Computed values

- BiSbAs2 (No. 160), ε_[1-100] = -0.5%, uniaxial: rVV10 (remark: without LO-TO splitting) ω_max(Γ) 202 1/cm
- Mn3Mg3Se4Te2 (No. 156): r²SCAN (remark: not the ground state; without LO-TO splitting) ω_max(Γ) 308 1/cm
- Pb2SrCs2Se2S2 (No. 12): PBEsol (remark: without LO-TO splitting) ω_max(Γ) 259 1/cm
- Al2Co3Ge (No. 65), lattice fixed to that of Co3Ga2Ge: PET-OMat-S (machine-learned potential) (remark: without LO-TO splitting) ω_max(Γ) 340 1/cm
- RbF2 (No. 139), lattice fixed to that of CsF2: PBEsol (remark: without LO-TO splitting) ω_max(Γ) 431 1/cm
- Au3Na2KSbP (No. 160): PET-OMAD-S (machine-learned potential) (remark: without LO-TO splitting) ω_max(Γ) 326 1/cm
- SbSeCl (C2/m): LDA (remark: without LO-TO splitting) ω_max(Γ) 223 1/cm
- Ag5ScSi (No. 123): PET-MAD-S 1.6 (machine-learned potential) (remark: doubtful: it relaxed to a cell whose proportions differ from the given one's by over 8%; without LO-TO splitting) ω_max(Γ) 254 1/cm
- Ag4NaCl5 (No. 139): GFN1-xTB (tight binding) (remark: without LO-TO splitting) ω_max(Γ) 231 1/cm
- BaMgAl (I4/mmm), -2% uniaxial strain along [110]: PBEsol (remark: without LO-TO splitting) ω_max(Γ) 296 1/cm
- CaSb2 (P21/m): MACE-MPA-0 (machine-learned potential) (remark: without LO-TO splitting) ω_max(Γ) 160 1/cm
- BiAgOTe (No. 129), sheared by +2.25% between the [001] and [110] axes: r²SCAN (remark: doubtful: the cell may not be fully relaxed; without LO-TO splitting) ω_max(Γ) 376 1/cm
- IrLiCs2Cl6 (No. 225): HSE06 (remark: without LO-TO splitting) ω_max(Γ) 320 1/cm
- Ga5AlN6 (Cmmm): HSE06 (remark: without LO-TO splitting) ω_max(Γ) 669 1/cm
- ZnSeO4 (zinc selenate) (No. 88): LDA (remark: without LO-TO splitting) ω_max(Γ) 800 1/cm
- Co3Si (No. 194), +3% (10-10) biaxial strain: PBEsol (remark: without LO-TO splitting) ω_max(Γ) 357 1/cm
- CsIF6 (cesium hexafluoroiodate(V)) (No. 166): r²SCAN (remark: without LO-TO splitting) ω_max(Γ) 568 1/cm
- ordered Zr0.5Ti0.5Si (No. 26): PBEsol (remark: without LO-TO splitting) ω_max(Γ) 438 1/cm
- AuPdRhZr (No. 47), ε_[010] = -0.8%, uniaxial: r²SCAN (remark: without LO-TO splitting) ω_max(Γ) 194 1/cm
- Pd7Sb (No. 225): MACE-MPA-0 (machine-learned potential) (remark: without LO-TO splitting) ω_max(Γ) 206 1/cm
- TiHg (P4/nmm): HISS (remark: without LO-TO splitting) ω_max(Γ) 302 1/cm
- ZnCd2CaS4 (No. 160), lattice fixed to that of CaCd2ZnSe4: HSE06 (remark: without LO-TO splitting) ω_max(Γ) 293 1/cm
- Al3P2As (No. 119): PET-OMat-S (machine-learned potential) (remark: without LO-TO splitting) ω_max(Γ) 432 1/cm
- LiKTe (No. 187): PET-MAD-S 1.6+D3(BJ) (machine-learned potential) (remark: without LO-TO splitting) ω_max(Γ) 353 1/cm
- Cs3AsS3 (No. 160): r2SCAN+D4 (remark: without LO-TO splitting) ω_max(Γ) 366 1/cm
- Al2CaP2 (No. 166): PET-OMAD-S (machine-learned potential) (remark: without LO-TO splitting) ω_max(Γ) 421 1/cm
- CuAuCa (No. 44): r²SCAN (remark: without LO-TO splitting) ω_max(Γ) 206 1/cm
- In2TlRbCl4 (No. 10), +3.6% (010) biaxial strain: r²SCAN (remark: without LO-TO splitting) ω_max(Γ) 148 1/cm
- LaTeO3F (No. 2): PBEsol (remark: without LO-TO splitting) ω_max(Γ) 760 1/cm
- CoLaPoO6 (No. 149), +1.5% (0001) biaxial strain: r²SCAN (remark: without LO-TO splitting) ω_max(Γ) 649 1/cm
- TiSnGe2Te2 (No. 99), ε_[001] = +1.2%, uniaxial: LDA (remark: without LO-TO splitting) ω_max(Γ) 213 1/cm
- TlCl2Br (No. 8): HSE06+D3 (remark: without LO-TO splitting) ω_max(Γ) 246 1/cm